Computed values

| Crystal | Symmetry | Theory | Result | experimental value |
|---|---|---|---|---|
| ZrTiMoCu | No. 216 | DFT (r2SCAN) | states at the Fermi level 0.74 per eV per atom | - |
| ScRhSi2 | Pnma | DFT (r2SCAN) | interband ε2 (0.5 eV) 24; interband ε2 (0.75 eV) 17; interband ε2 (1 eV) 21; interband ε2 (1.25 eV) 16; interband ε2 (1.5 eV) 17; interband ε2 (2 eV) 21 | - |
| europium(II) molybdate | No. 88 | DFT (r2SCAN) | mean Bader basin volume (Eu) 16.5 Å³; mean Bader basin volume (Mo) 10.2 Å³; mean Bader basin volume (O) 14.1 Å³ | - |
| La4Pd5Cu2 | P2/m | DFT (r2SCAN) | elastic constant (C11) 108 GPa; elastic constant (C12) 68.1 GPa; elastic constant (C13) 66.5 GPa; elastic constant (C22) 118 GPa; elastic constant (C23) 65.0 GPa; elastic constant (C33) 125 GPa | - |
| SrLaAu2Ge2 | No. 44 | DFT (r2SCAN) | permittivity at 633 nm (ε1) -4.6; permittivity at 633 nm (ε2) 11 | - |
| Tl2Ra2Ca3Cu4O12 | I4/mmm | r²SCAN+U | volume 14.1 Å³ per atom | - |
| Sr2Mo2N5 | No. 25 | DFT (r2SCAN) | permittivity at 633 nm (ε1) 7.0; permittivity at 633 nm (ε2) 3.6 | - |
| ScMgAuAl | F-43m | DFT (r2SCAN) | permittivity at 633 nm (ε1) -3.1; permittivity at 633 nm (ε2) 11 | - |
| RhVTe4 | No. 10 | r²SCAN+rVV10 | net moment 0.00 μB per atom | - |
| C9H17NO3 | No. 2 | r²SCAN with spin–orbit coupling | valence spin splitting 0.00 meV; valence spin splitting coefficient α 0.00 eV Å; conduction spin splitting 0.00 meV; conduction spin splitting coefficient α 0.00 eV Å | - |
| Mn2FeGe | F-43m | DFT (r2SCAN) | energy of formation -0.05 eV per atom | - |
| Ca4SiBr4 | No. 12 | hybrid DFT (HSE06) | theoretical band gap 0.97 eV | - |
| antifluorite lithium selenide | - | DFT (r2SCAN) | electron density of states mass 0.81 m_e; effective density of conduction states at 300 K 1.8e+19 per cm³; distance to the next conduction band 3.27 eV; hole mass 1.0 m_e; hole density of states mass 3.3 m_e; effective density of valence states at 300 K 1.5e+20 per cm³ | - |
| TlCaInCl6 | No. 163 | r²SCAN+rVV10 | electrons per atom (filled shells, Tl 6s) 2.0; band centre from the valence band top (filled shells, Tl 6s) -2.59 eV; electrons per atom (filled shells, Tl 6p) 0.7; electrons per atom (filled shells, In 5s) 0.8; band centre from the valence band top (filled shells, In 5s) -6.48 eV; electrons per atom (filled shells, In 5p) 1.4 | - |
| olivine-type beryllium aluminate | - | r²SCAN shifted to the HSE06 gap | refractive index at long wavelengths 1.69; electronic permittivity 2.86; refractive index at 589 nm 1.70; birefringence at long wavelengths 0.007; birefringence at 589 nm 0.007; Abbe number 98 | refractive index = 1.748 (chrysoberyl, natural mineral), size of the birefringence = 0.009 (chrysoberyl, single crystal, natural gem) |
| Na3Bi2NpSe6 | No. 12 | r²SCAN+rVV10 | net moment 0.00 μB per atom | - |